With r²SCAN, we obtain for ThAuAl₂ (Cmcm, No. 63) a shear modulus of 32 GPa and a Young's modulus of 88 GPa.

Calculations on ZrTiN₂ (P4/mmm, No. 123) with r²SCAN yield a shear modulus of 174 GPa and a Young's modulus of 429 GPa.

Calculations on Mg8Sn (I4/mmm) with r²SCAN yield a shear modulus of 22 GPa and a Young's modulus of 56 GPa.

Calculations on K₃SbS₃ (P2₁3, No. 198) with r2SCAN+rVV10 yield a shear modulus of 11 GPa and a Young's modulus of 27 GPa.

Calculations on Ti₁₁ReB₂₄ (R3̄m, No. 166) with r²SCAN yield a shear modulus of 258 GPa and a Young's modulus of 586 GPa.

With r²SCAN, we obtain for Ti3FePd12 (P-6m2) a shear modulus of 80 GPa and a Young's modulus of 212 GPa.

With r²SCAN, we obtain for Ca5Ac2 (I4/mmm) a shear modulus of 11 GPa and a Young's modulus of 27 GPa.

Calculations on CeMg₂Rh₃ (P3̄m1, No. 164) with r²SCAN yield a shear modulus of 37 GPa and a Young's modulus of 102 GPa.